Simulation summary

interstitial O near the SiO2/4H-SiC interfaces on both polar faces (model 3), interface 1, SiO2 against the Si face ((0001)) of 4H-SiC, 4.6 Å into the 4H-SiC, bonded to 1 C and 1 Si when charged 0, to 3 Si when charged -2 | TASK (remark: one site in one model; a metastable level in HSE06; the same calculation in HSE06 missed its lab check) | trap energy E_T − E_V for the -1/-2 transition, with E_V of 4H-SiC: 1.70 eV